Simulation summary

## HfTiZn (I4mm)
isotropic Eliashberg theory in PBEsol results
isotropic Migdal–Eliashberg critical temperature: 2.1 K

## Li2Ge (P-3m1)
isotropic Eliashberg theory in PBEsol results
isotropic Migdal–Eliashberg critical temperature: 1.1 K

## AgTe2 (Pa-3)
isotropic Eliashberg theory in PBEsol results
isotropic Migdal–Eliashberg critical temperature: 4.0 K

## PtRa2 (P6_3mc)
isotropic Eliashberg theory in PBEsol results
isotropic Migdal–Eliashberg critical temperature: 0.0 K

## AlGaLa (P-6m2)
isotropic Eliashberg theory in PBEsol results
isotropic Migdal–Eliashberg critical temperature: 1.0 K

## RuLaGeO (P4/nmm)
isotropic Eliashberg theory in PBEsol results
isotropic Migdal–Eliashberg critical temperature: 1.7 K

## NbTi2N3 (P6_3/mmc)
isotropic Eliashberg theory in r2SCAN results
isotropic Migdal–Eliashberg critical temperature: 4.2 K

## B2 RuSc (Pm-3m)
isotropic Eliashberg theory in PBEsol results
isotropic Migdal–Eliashberg critical temperature: 0.4 K